| crystal | symmetry | method | result |
|---|---|---|---|
| MnGe2I6 | C2/m | PBEsol+DMFT | calculated bandgap energy 2.7 eV |
| intermetallic Pt6AuBi | Fm-3m | PET-OMat-S (machine-learned potential) | enthalpy of formation 0.0 eV atom⁻¹ |